## SiO₂ on pseudomorphic Si₀.₇₅Ge₀.₂₅(001) with the in-plane lattice constant of Si, Si dangling bond (backed by two Si and one Ge, a model of the Pb1 centre) near the interface, 1.0 Å deep in Si₀.₇₅Ge₀.₂₅, measured from interface 1
HSE06 results
remark: one site in one model; this method failed its lab check on Si and SiC
thermodynamic charge-state transition energy (0/-1) from the valence band top of Si₀.₇₅Ge₀.₂₅: 0.79 eV